Within mBEEF, a 2D form of monoclinic In5Ga3Te4Se4 (Cm) (layer count 2) (remark: doubtful) is found to have an ionization potential of 5.44 eV.
the monoclinic NaO4I (001) surface (C2/c) (11.7 Å thick film) was studied in DFT-PBEsol, where its ionization potential equals 8.22 eV.
Within DFT-PBEsol, the (010) surface of RaAg2SnS4 (I222) (10.8 Å film) is found to have an ionization potential of 5.26 eV.
Within HISS+SOC, the (110) surface of NaRaIrH6 (F-43m) (5.6 Å film) is found to have an ionization potential of 5.34 eV.
the orthorhombic Hg2Zn3S2Te3 (010) surface (Imm2) (8.5 Å thick film) was studied in DFT (r2SCAN), where its ionization potential equals 4.97 eV.
the orthorhombic ordered AgCl0.5Br0.5 (100) surface (Fmm2) (5.6 Å thick film) was studied in mTASK, where its ionization potential equals 5.86 eV.
Within DFT (r2SCAN), the monoclinic ordered CdSe0.5Te0.5 (010) surface (Cm) (4.5 Å thick film) is found to have an ionization potential of 5.96 eV.
Pb substituting for Ir in a sheet of IrSF (1 in 12) was studied in HSE12s (remark: doubtful), where its ionization potential equals 6.07 eV.
the tetragonal ordered CdS0.8Se0.2 (100) surface (I-4) (9.3 Å thick film) was studied in hybrid DFT (HSE06), where its ionization potential equals 6.36 eV.
P-site As in a sheet of GeP (on 1 of 18 sublattice sites) was studied in DFT (r2SCAN), where its ionization potential equals 5.91 eV.
Within DFT (r2SCAN), the rhombohedral RbTlI2 (11-20) surface (R3m) (7.4 Å thick film) is found to have an ionization potential of 5.20 eV.
A sheet of BiSb2GaSe6 was studied in HISS (remark: doubtful), where its ionization potential equals 6.00 eV.
Within HISS, the orthorhombic In2AlNP2 (010) surface (Imm2) (3.9 Å thick film) is found to have an ionization potential of 5.14 eV.
A 2D form of trigonal InSiS3 (P-31m) (layer count 3) was studied in rev-vdW-DF2, where its ionization potential equals 6.40 eV.
Within hybrid DFT (HSE06), the (010) surface of Bi3InTe6 (Cmc21) (7.6 Å film) is found to have an ionization potential of 5.53 eV.
the trigonal InGaAlAs3 (11-20) surface (P3m1) (10.3 Å thick film) was studied in DFT-PBEsol, where its ionization potential equals 5.06 eV.